Task: estimate the r²SCAN result for Cd2OS (Cmc21, #36).
Answer: electron Fröhlich parameter α_e 0.530, electron-polaron binding energy E_b 22 meV, electron polaron mass 0.13 m₀, Fröhlich polaron coupling constant for holes 1.71, polaronic binding energy of a hole 72 meV and hole polaron effective mass 1.3 m₀